Computed values

- corundum (Al2O3), Ir in an interstitial position, charge +1, atom: Al with 4 O at 1.76 to 1.97 Å and 1 Ir at 2.20 Å, 2.2 Å from the defect: HSE06 ΔSCF on r2SCAN geometries (remark: such values missed their lab check, which had only other elements) Al 2p core-level shift relative to the perfect crystal -0.43 eV
- Sn_1 on monolayer WSe2: rev-vdW-DF2 (remark: the same calculation in r2SCAN+rVV10 missed its lab check on barriers) hopping diffusion barrier E_hop along the lowest-barrier direction 0.263 eV